Simulation summary

Q: What does r2SCAN ΔSCF on r2SCAN+rVV10 geometries give for a C atom (in C2H5; bonded to 2 H and C, and to Si of the surface) of reacted AlEt3 (split into C4H11AlO (with OH from the slab, with no bond to the surface) and C2H5 (on Si)) on (100) surface of Si₀.₅Ge₀.₅ with each dimer capped by OH at silicon and H at germanium, the groups alternating sides along the row (coverage 0.82 per nm²) (remark: not checked against measurements; one random arrangement of the alloy; other products may be lower)?
A: The C 1s core-level shift vs. C bonded to 2 H, C and Al in gas-phase Al(C2H5)3 is -0.59 eV, the ΔBE_initial(C 1s) vs. C bonded to 2 H, C and Al in gaseous triethylaluminum is 1.33 eV and the screening part of the C 1s shift with respect to C bonded to 2 H, C and Al in gaseous triethylaluminium is -1.92 eV.

Q: What does HSE06 ΔSCF on r2SCAN+rVV10 geometries give for a C atom (bonded to H and 2 C; one of 3 alike) of intact adsorbed pyridine on clean Si(100)-p(2×2) surface with asymmetric dimers (coverage 0.85 per nm²) (remark: not checked against measurements; less sure, as electrons probably drifted into a level that the hole pulls down)?
A: The C 1s core-level shift with respect to C with H and 2 C neighbors in free pyridine, mean over 3 such atoms is -0.18 eV.

Task: estimate the r2SCAN ΔSCF result for C_O-Sc_Hf in m-HfO₂ (charge +3, on the O site with 3 Hf at 2.04 to 2.14 Å, atom: C with 2 O at 1.33 to 1.36 Å, 2 Hf at 2.34 to 2.62 Å and 1 Sc at 2.39 Å, part of the defect) (remark: such values missed their lab check; less sure, as charge may have moved towards the hole).
Answer: ΔE_B(C 1s) relative to C_i (q = +4) -3.14 eV and final-state relaxation contribution to the C 1s BE shift (reference: C interstitial at charge +4) -0.54 eV

Task: estimate the RPBE ΔSCF on r2SCAN+rVV10 geometries result for a C atom (in C6H18N3Sn; bonded to 3 H and N; one of 6 alike) of reacted Sn(NMe2)4 (split into C6H18N3Sn (on Cu) and C2H6N (on Cu)) on bare Cu(111) (coverage 0.67 per nm²) (remark: not checked against measurements; other products may be lower).
Answer: work-function-corrected C 1s binding energy shift (adsorbate-free surface Φ added) from C bonded to 3 H and N in tetrakis(dimethylamido)tin(IV) vapour -1.31 eV

Q: What does HSE06 ΔSCF on r2SCAN+rVV10 geometries give for a C atom (in C7H11HfN; bonded to H, 2 C and Hf; one of 5 alike) of the adsorbed product of the step O-Hf(C5H5)(NMe2)2* + H → O-Hf(C5H5)(NMe2)* + HNMe2 (earlier: HfCp(NMe2)3 binds at O-H and loses NMe2 as HNMe2) on α-cristobalite SiO₂(101) slab with single (Q3) silanols at a coverage of 4.9 nm⁻² (coverage 0.61 per nm²) (remark: not checked against measurements; the product may have lower forms)?
A: The C 1s core-level shift (CLS) referenced to the C atom with H, 2 C and Hf neighbors in an isolated HfCp(NMe2)3 molecule is -0.29 eV.

Q: What does PBEsol ΔSCF on r2SCAN geometries give for Cl on C's site next to interstitial O in 4H-SiC (P63mc) (4H polytype, charge +3, on the C site with 4 Si at 1.88 to 1.90 Å, atom: C with 1 O at 1.43 Å and 3 Si at 1.81 to 1.88 Å, 1.4 Å from the defect) (remark: such values missed their lab check)?
A: The C 1s XPS chemical shift vs. the equivalent site in the defect-free crystal is 2.30 eV and the C 1s core-level binding energy shift relative to the average over C sites in the perfect crystal is 2.27 eV.

Q: What does r2SCAN ΔSCF on r2SCAN+rVV10 geometries give for a C atom (in C4H10AlO; bonded to 3 H and Al) of reacted AlMe2(OiPr) (split into C4H10AlO (on Cu and O) and CH3 (on O)) on bare Cu₂O(111) surface (coverage 0.81 per nm²) (remark: not checked against measurements; another termination may be more stable; the surface is metastable, as it has a lower form; includes a rearrangement of the slab; other products may be lower)?
A: The ΔE_B(C 1s) relative to gaseous Me2AlOiPr (reference C bound to 3 H and Al) is -1.05 eV, the initial-state part of the C 1s shift (relative to C bonded to 3 H and Al in gaseous AlMe2(OiPr)) is 0.36 eV and the ΔE_FS(C 1s) relative to C bonded to 3 H and Al in gaseous AlMe2(OiPr) is -1.41 eV.

Task: estimate the r2SCAN ΔSCF on r2SCAN+rVV10 geometries result for a C atom (in C6H7; bonded to H and 2 C, and to Si of the surface) of reacted Pt(MeCp)Me3 (split into C2H6Pt (on Ni and Si), C6H7 (on Ni and Si) and CH3 (on Si)) on pristine NiSi(010) in the Pnma setting with b as the smallest lattice parameter (coverage 0.89 per nm²) (remark: not checked against measurements; the thin slab distorts; the surface is metastable, as it has a lower form; other products may be lower).
Answer: core-level C 1s binding-energy shift (relative to C bonded to H, 2 C and Pt in gaseous Pt(MeCp)Me3, a mean over 2 such atoms, after adding the adsorbate-free surface's work function) -1.27 eV, initial-state part of the C 1s shift (relative to C bonded to H, 2 C and Pt in gaseous Pt(MeCp)Me3, a mean over 2 such atoms, after adding the adsorbate-free surface's work function) 0.65 eV and final-state (screening) part of the C 1s shift (relative to C bonded to H, 2 C and Pt in gaseous Pt(MeCp)Me3, a mean over 2 such atoms, after adding the adsorbate-free surface's work function) -1.92 eV

Q: What does r2SCAN ΔSCF give for Fe_C in cubic diamond (C) (charge 0, atom: C with 3 C at 1.51 Å and 1 Fe at 1.74 Å, 1.7 Å from the defect) (remark: such values missed their lab check; one k-point can split like atoms by about 0.3 eV)?
A: The C 1s core-electron binding energy shift (ΔCEBE) relative to the pristine lattice is -1.33 eV, the C 1s initial-state CLS vs. defect-free bulk is -1.04 eV and the final-state relaxation contribution to the C 1s BE shift from the perfect-lattice value is -0.29 eV.

Q: What does PBEsol ΔSCF on r2SCAN+rVV10 geometries give for a C atom (in C7H18NSi, which has no bond to the surface; bonded to 2 H, N and C; one of 2 alike) of reacted trimethyl(pyrrolidino)silane (turned into C7H18NSi (with H from the slab, with no bond to the surface)) on hydroxylated anatase TiO2(001), with 4.7 terminal OH per nm² (coverage 0.78 per nm²) (remark: not checked against measurements; the real surface's full reconstruction is left out; other products may be lower)?
A: The core-level C 1s binding-energy shift (relative to C bonded to 2 H, N and C in gaseous SiMe3(NC4H8)) is 0.89 eV.

Q: What does r2SCAN ΔSCF on r2SCAN+rVV10 geometries give for a C atom (in C3H9Si; bonded to 3 H and Si; one of 3 alike) of the adsorbed product of the step SiMe3(NMe2) → SiMe3* + NMe2* on O-covered W(110) (0.50 ML, threefold sites, 2×1) (coverage 0.88 per nm²) (remark: not checked against measurements; the product may have lower forms; the hole is probably overscreened in this small cell)?
A: The core-level C 1s binding-energy shift (relative to C bonded to 3 H and Si in gaseous SiMe3(NMe2), after adding the adsorbate-free surface's work function) is -0.21 eV and the C 1s XPS shift, final-state part (ref. C bonded to 3 H and 1 Si in SiMe3(NMe2) gas, Φ of adsorbate-free surface added) is -1.56 eV.

Task: estimate the HSE06 ΔSCF result for an added C atom (bonded to 3 C at 1.55 to 1.57 Å; 2.3 Å into the 4H-SiC from the interface) at C on Si's site (charge -1; spin moment 1 μB; 2.3 Å into the 4H-SiC from the interface) in a stack of SiO₂ on (1-100) 4H-SiC (remark: atoms' shifts narrowly missed their lab check; one small model of the interface; the mean of any spin-split line; includes a move of the unpaired electrons, which photoemission may not show).
Answer: C 1s core-level shift (CLS) referenced to the average binding energy inside the 4H-SiC with the defect absent 1.46 eV

Task: estimate the RPBE ΔSCF on r2SCAN+rVV10 geometries result for a C atom (in C6H18N3Ti; bonded to 3 H and N; one of 6 alike) of the adsorbed product of the step Ti(NMe2)4 → Ti(NMe2)3* + NMe2* on Ru(0001)-p(2×2)-O (θ = 1/4, hcp sites) (coverage 0.99 per nm²) (remark: not checked against measurements; the product may have lower forms; the hole is probably overscreened in this small cell; a charge-transfer final state, so the main line may lie higher).
Answer: core-level C 1s binding-energy shift (relative to C bonded to 3 H and N in gaseous Ti(NMe2)4, a mean over 8 such atoms, after adding the adsorbate-free surface's work function) 0.28 eV

Task: estimate the r2SCAN ΔSCF on r2SCAN+rVV10 geometries result for a C atom (bonded to O and 2 C) of intact adsorbed hexafluoroacetylacetone (enol) on bare GaN(10-10) (coverage 1.01 per nm²) (remark: not checked against measurements; at best metastable, as a reacted form is lower; less sure, as electrons probably drifted into a level that the hole pulls down).
Answer: relative C 1s binding energy (zero at C bonded to O and 2 C in Hhfac vapour, 1.31, 1.36 and 1.52 Å from the neighbouring heavy atoms) -2.27 eV and final-state (screening) part of the C 1s shift (relative to C bonded to O and 2 C in gaseous Hhfac, 1.31, 1.36 and 1.52 Å from its heavy neighbours) -2.06 eV

Task: estimate the PBEsol ΔSCF on r2SCAN+rVV10 geometries result for a C atom (in CH3; bonded to 3 H, and to 3 Ta of the surface) of reacted AlMe3 (split into C2H5Al (on Ta), H (on Ta) and CH3 (on Ta)) on adsorbate-free Ta(110) (coverage 0.81 per nm²) (remark: not checked against measurements; other products may be lower).
Answer: C 1s CLS (reference: C bonded to 3 H and Al in TMAl gas, WF of the adsorbate-free surface added) -0.43 eV

Q: What does PBEsol ΔSCF on r2SCAN geometries give for C_O-Ti_Hf in HfZrO₄ (#7) (polar orthorhombic phase, Hf and Zr in alternate (001) planes, charge +2, on the O site with 2 Hf at 2.04 to 2.13 Å and 1 Zr at 2.17 Å, atom: C with 2 O at 1.46 to 1.48 Å, 1 Ti at 1.98 Å and 1 Hf at 2.32 Å, part of the defect) (remark: such values missed their lab check)?
A: The C 1s core-level binding energy shift relative to substitutional C on the O site in charge state -2 is 5.20 eV.

Q: What does PBEsol ΔSCF on r2SCAN+rVV10 geometries give for a C atom (bonded to 3 H and N; C-N 1.44 Å; one of 2 alike) of intact adsorbed Ti(NMe2)4 on bare β-Si₃N₄ (0001) surface (coverage 0.67 per nm²) (remark: not checked against measurements; the surface is metastable, as it has a lower form; at best metastable, as a reacted form is lower)?
A: The core-level C 1s binding-energy shift relative to C bonded to 3 H and N in gaseous Ti(NMe2)4, a mean over 8 such atoms is 1.73 eV.

Q: What does CCSD(T) with a fixed core hole on r2SCAN+rVV10 geometries give for a C atom (bonded to 3 H and N; one of 2 alike) of gaseous (dimethylamino)silane (SiH3(NMe2)) (isolated molecule)?
A: The C 1s XPS peak shift in binding energy, referenced to C with 4 bonded H neighbours in CH₄ vapour is 0.74 eV.

Q: What does RPBE ΔSCF on r2SCAN+rVV10 geometries give for a C atom (in C6H18HfN3; bonded to 3 H and N; one of 6 alike) of the adsorbed product of the step Hf(NMe2)4 → Hf(NMe2)3* + NMe2* on adsorbate-free Al(111) (coverage 0.91 per nm²) (remark: not checked against measurements; the product may have lower forms; the hole is probably overscreened in this small cell; a charge-transfer final state, so the main line may lie higher)?
A: The core-level C 1s binding-energy shift (relative to C bonded to 3 H and N in gaseous Hf(NMe2)4, a mean over 8 such atoms, after adding the adsorbate-free surface's work function) is -0.65 eV.

Task: estimate the r2SCAN ΔSCF on r2SCAN+rVV10 geometries result for a C atom (in C3NiO3; bonded to O and Ni, and to Ir of the surface; one of 2 alike) of the adsorbed product of the step Ni(CO)4 → Ni(CO)3* + CO* on adsorbate-free Ir(111) (coverage 0.98 per nm²) (remark: not checked against measurements; the product may have lower forms).
Answer: C 1s CLS with the bare substrate's work function added, vs. gaseous Ni(CO)₄ (C site bonded to O and Ni) -2.62 eV, initial-state part of the C 1s shift (relative to C bonded to O and Ni in gaseous Ni(CO)4, after adding the adsorbate-free surface's work function) 0.59 eV and final-state (screening) part of the C 1s shift (relative to C bonded to O and Ni in gaseous Ni(CO)4, after adding the adsorbate-free surface's work function) -3.21 eV

Q: What does HSE06 ΔSCF on r2SCAN+rVV10 geometries give for a C atom (in CF2; bonded to 2 F, and to N and Si of the surface) of reacted CF2 (inserted into a surface Si-N bond) on amorphous Si2N2O with 1.7 NH2, 3.4 OH and 3.4 NH per nm² (coverage 0.85 per nm²) (remark: not checked against measurements; one small patch, and a learned potential made the glass; the surface is metastable, as it has a lower form; other products may be lower)?
A: The C 1s XPS peak shift in binding energy, referenced to C with 2 bonded F neighbours in CF₂ vapour is -4.34 eV.

Q: What does all-electron r2SCAN ΔSCF on r2SCAN+rVV10 geometries give for a C atom (bonded to O and 2 C) of gaseous phenol (isolated molecule)?
A: The C 1s XPS peak shift in binding energy, referenced to C with 4 bonded H neighbours in CH₄ vapour is 1.19 eV.

Task: estimate the HSE06 ΔSCF on r2SCAN+rVV10 geometries result for a C atom (bonded to H, O and 2 C; C-O 1.41 Å, C-C 1.52 Å) of intact adsorbed Ti(OiPr)4 on (0001)-oriented α-Al₂O₃ with its surface hydroxylated to 15.3 bridging OH per nm² (coverage 0.73 per nm²) (remark: not checked against measurements).
Answer: core-level C 1s binding-energy shift (relative to C bonded to H, O and 2 C in gaseous Ti(OiPr)4) -0.19 eV

Task: estimate the HSE06 ΔSCF on r2SCAN+rVV10 geometries result for a C atom (bonded to O and 2 C, and to Ge of the surface) of intact adsorbed acetone on bare Ge(100), with buckled dimers (p(2×2)) (coverage 0.78 per nm²) (remark: not checked against measurements).
Answer: core-level C 1s binding-energy shift (relative to C bonded to O and 2 C in gaseous acetone) -3.91 eV